{"compound": "2H-aluminium nitride", "system": "Y incorporated on the Al sublattice neighboring C incorporated on the N sublattice, charge 0, spin 1/2, about C3v symmetry, nucleus: Al with 4 N at 1.88 to 1.89 Å, 4.19 Å from the atom with the most spin, mean of 6 alike", "method": "DD-PBE0 on HSE06 geometries", "²⁷Al nuclear quadrupole coupling constant (NQCC) [MHz]": 1.17, "net spin within the atom's Voronoi cell [electrons]": 0.002}
{"compound": "theta-Al2O3", "space_group": "C2/m", "system": "Mg on Al's site next to Si on Al's site, charge +1, spin 1/2, on the Al site with 4 O at a mean 1.77 Å and the Al site with 6 O at a mean 1.93 Å, about C1 symmetry, nucleus: Al with 6 O at 1.87 to 1.96 Å, 1.96 Å from the atom with the most spin", "method": "r2SCAN on HSE06 geometries", "remark": "HSE06, which gave the structure, may spread the hole too far", "²⁷Al nuclear quadrupole coupling constant (NQCC) [MHz]": 3.43, "net spin within the atom's Voronoi cell [electrons]": -0.006}